DFT results

## MnP<sub>4</sub>Rh in No. 10
PBE+rVV10L results
magnetic moment: 0.0 μB/atom

## SnGe4S7Se3, sheet
DFT-PBEsol results
remark: doubtful
E<sub>vac</sub> − E<sub>VBM</sub>: 5.9 eV

## CoNiPt(100) slab in No. 129, 3.9 Å thick
DFT-PBEsol results
average nearest-neighbor distance: 2.385 angstrom
slab thickness between the outermost nuclei: 2.862 angstrom
minimum interatomic distance: 2.238 angstrom

## Al<sub>4</sub>AsP<sub>3</sub> in No. 8, neutral As-on-Al antisite defect (site 1 of 4), 48 atoms/cell
DFT-r2SCAN results
mean radial displacement of the defect's first coordination shell (positive outward): 0.139 angstrom
displacement d<sub>max</sub> of the most displaced host atom: 0.176 angstrom

## fcc Cu(001) slab, 8.9 Å thick
DFT-PBEsol results
work function: 4.6 eV
expt.: work function = 4.6 eV (single crystal, (001) face)

## C<sub>2</sub>HfTi in No. 166
DFT (LDA) results
cell parameter a: 3.139 angstrom
unit cell dimension c: 15.30 angstrom

## As<sub>2</sub>Ga<sub>2</sub>In<sub>3</sub>P<sub>3</sub> in No. 8, neutral Ga-on-In antisite defect (next to 1 As and 3 P), 30 atoms/cell
DFT-PBE results
computed HOMO-LUMO gap: 0.128 eV

## MgSe<sub>2</sub>Zn in No. 115, Fe at the Mg position, with 25% iron
rSCAN results
total spin moment per cell: 4 μB
highest spin magnetic moment among all atomic sites: 3.340 μB

## CSi<sub>5</sub> in No. 44, neutral C-on-Si antisite defect (next to 2 C), 30 atoms/cell
DFT-PBEsol results
displacement d<sub>max</sub> of the most displaced host atom: 0.373 angstrom

## Cd<sub>3</sub>S<sub>2</sub>Te<sub>2</sub>Zn in No. 35
DFT-PBE results
m<sub>e</sub>*: 0.08 m_e

## HfO<sub>2</sub> in No. 164, freestanding sheet, 2-layer stack
PBE+D3(BJ) results
cleavage energy: 0.4 J/m²

## Ge<sub>2</sub>Si<sub>3</sub>(001) slab in No. 12, H-terminated 16.0 Å slab
HSE06@PBE results
computed band gap: 1.5 eV